First-principles data

Ca3GeN3 (space group #148), temperature: 300 by Boltzmann equation in PBEsol → mean lattice thermal conductivity at 300 K by the Boltzmann equation in PBEsol 6.16 W/(m K), lattice thermal conductivity in its worst direction at 300 K by the Boltzmann equation in PBEsol 5.81 W/(m K), ratio of the best direction's lattice thermal conductivity to the worst's at 300 K by the Boltzmann equation in PBEsol 1.09, mean width of the phonons, as a share of their frequency, at 300 K by the Boltzmann equation in PBEsol 1.78 %, share of the lattice thermal conductivity that is tunnelling between modes at 300 K by the Boltzmann equation in PBEsol 5.85 %
GaTi4N3 (space group #194) by r2SCAN meta-GGA → bulk modulus 217 GPa
Pb3O2Se (space group #63), (100) slab by r2SCAN meta-GGA → surface energy 0.14 J/m²
Dy6TlSi2 (space group #71) by r2SCAN meta-GGA → formation energy -0.59 eV per atom
Ti5C4O (space group #166), (10-17) slab by r2SCAN meta-GGA → surface energy 1.83 J/m²
Ti4NbIn3 (space group #123) by r²SCAN, from the Fermi surface → mean plasma frequency 2.00 eV
VMoB2 (space group Amm2) by anisotropic Eliashberg theory in r²SCAN → superconducting temperature by anisotropic Eliashberg theory in r2SCAN, with any correction for spin-orbit coupling 1.4 K
La2TeS2 (space group P-3m1) by Boltzmann equation in r²SCAN → share of the lattice thermal conductivity that is tunnelling between modes at 300 K by the Boltzmann equation in r2SCAN 1.52 %, ratio of the lattice thermal conductivity in r2SCAN at 300 K in the best direction to that in the worst 1.1, lattice thermal conductivity in r2SCAN at 300 K in the worst direction 4.07 W/(m K), mean width of the phonons, as a share of their frequency, in r2SCAN at 300 K 1.4 %, mean lattice thermal conductivity at 300 K by the Boltzmann equation in r2SCAN 4.20 W/(m K)
Fe2Co3Ga (space group #164) by r2SCAN meta-GGA → largest atomic moment 3.00 μB, magnetisation 1.70 T, size of the spin polarisation at Fermi level 65 %, lead of parallel spins over the best other order 116 meV per magnetic atom
Ag2HgSnSeS3 (space group #8) by r²SCAN+rVV10 → density 5.90 g/cm³, energy above competing phases 31 meV/atom, cohesive energy 3.09 eV/atom
TmMoO4Cl (space group #12), (001) slab by r2SCAN meta-GGA (remark: 4f levels left out) → ionization energy 8.56 eV
Mg2CoV2O8 (space group #64) by HSE06, on the structure from r²SCAN+U → electronic permittivity 3.87
Ca2V3O8 (space group #12), (31-1) slab by r2SCAN meta-GGA → surface energy 0.64 J/m²
Ga4GeSb2Te (space group #121) by HSE06+D3 → theoretical least direct gap 1.07 eV, theoretical band gap with spin-orbit coupling 0.74 eV, density 5.63 g/cm³, energy above competing phases 7 meV/atom
Ca2AlO4 (space group #139) by r²SCAN, with independent particles → film's extinction coefficient k at 248 nm 0.00, film's refractive index n at 248 nm 1.80
CaZn2Se3 (space group #9) by at 0 K, r²SCAN → largest clamped Pockels coefficient r 3.80 pm/V, largest clamped n³r over the permittivity along the field 5.35 pm/V, clamped n³r in the best direction 47.6 pm/V